First-principles data

## the reaction N2H4* → 2 NH2* on Ru(0001) precovered with 1.3 PhEt per nm², 1.59 nm² cell, PhEt: ethylbenzene
rev-vdW-DF2 results
N-N distance in the transition state (breaking bond): 1.84 Å
magnitude of the transition state's imaginary frequency (rigid slab): 430 cm-1
net Bader charge on the adsorbate in the transition state: -0.13 e
zero-point correction to the forward barrier: -0.09 eV